DFT results

Q: What does r²SCAN+U+rVV10 give for RbTl2VCl6 (R-3, No. 148)?
A: The nearest neighbours (V–Cl) is 2.39 Å, the nearest neighbours (Rb–Cl) is 3.16 Å and the nearest neighbours (Tl–Cl) is 3.18 Å.

Task: estimate the r2SCAN result for CaFe6Ga6 (Immm, No. 71).
Answer: nearest neighbours (Fe–Fe) 2.51 Å, nearest neighbours (Fe–Ga) 2.55 Å and nearest neighbours (Ca–Ga) 2.80 Å

Q: What does r2SCAN give for Na2Mg2US6 (C2/m, No. 12)?
A: The nearest neighbours (U–S) is 2.55 Å, the nearest neighbours (Mg–S) is 2.60 Å and the nearest neighbours (Na–S) is 2.87 Å.

Task: estimate the r²SCAN+rVV10 result for C12H16N2O4Se (C2).
Answer: nearest neighbours (H–N) 1.03 Å, nearest neighbours (C–H) 1.08 Å, nearest neighbours (C–C) 1.39 Å, nearest neighbours (H–O) 1.60 Å and nearest neighbours (O–Se) 1.64 Å

Q: What does r2SCAN give for Y3ScPd12 (P4/mmm)?
A: The nearest neighbours (Pd–Pd) is 2.80 Å, the nearest neighbours (Sc–Pd) is 2.80 Å and the nearest neighbours (Y–Pd) is 2.88 Å.

Q: What does r2SCAN give for perovskite CaRhO3?
A: The nearest neighbours (Rh–O) is 1.99 Å and the nearest neighbours (Ca–O) is 2.27 Å.

Q: What does r²SCAN+rVV10 give for C14H11ClF3N (P-1, No. 2)?
A: The nearest neighbours (H–N) is 1.03 Å, the nearest neighbours (C–H) is 1.08 Å, the nearest neighbours (C–C) is 1.35 Å, the nearest neighbours (C–F) is 1.35 Å and the nearest neighbours (H–Cl) is 2.32 Å.

Task: estimate the r2SCAN result for NaLi2BeF6 (C2/c, No. 15).
Answer: nearest neighbours (Be–F) 1.54 Å, nearest neighbours (Li–F) 1.81 Å and nearest neighbours (Na–F) 2.32 Å

Q: What does r²SCAN+U give for CoHfF6 (R-3m, No. 166)?
A: The nearest neighbours (Hf–F) is 2.00 Å and the nearest neighbours (Co–F) is 2.03 Å.

Task: estimate the r²SCAN+rVV10 result for La2SiTe (R-3m, No. 166).
Answer: nearest neighbours (La–Si) 3.08 Å and nearest neighbours (La–Te) 3.31 Å

Q: What does r2SCAN give for Rh3PdGe2 (Pmc21, No. 26)?
A: The nearest neighbours (Rh–Ge) is 2.43 Å and the nearest neighbours (Pd–Ge) is 2.57 Å.

Task: estimate the r2SCAN result for Rb2NaNpO4 (P2/m, No. 10).
Answer: nearest neighbours (Np–O) 1.98 Å, nearest neighbours (Na–O) 2.43 Å and nearest neighbours (Rb–O) 2.77 Å

Q: What does r2SCAN give for NbMnRh14 (P4/mmm, No. 123)?
A: The nearest neighbours (Mn–Rh) is 2.70 Å, the nearest neighbours (Nb–Rh) is 2.70 Å and the nearest neighbours (Rh–Rh) is 2.70 Å.

Q: What does r²SCAN+U+rVV10 give for TlCrBrCl2 (P4/mmm, No. 123)?
A: The nearest neighbours (Cr–Cl) is 2.44 Å, the nearest neighbours (Cr–Br) is 2.64 Å and the nearest neighbours (Tl–Br) is 3.46 Å.

Task: estimate the r2SCAN result for Na2MnH9 (P-62m, No. 189).
Answer: nearest neighbours (Mn–H) 1.51 Å and nearest neighbours (Na–H) 2.29 Å

Task: estimate the r2SCAN result for NbCoNiPt (Pmmm, No. 47).
Answer: nearest neighbours (Nb–Co) 2.62 Å and nearest neighbours (Ni–Pt) 2.62 Å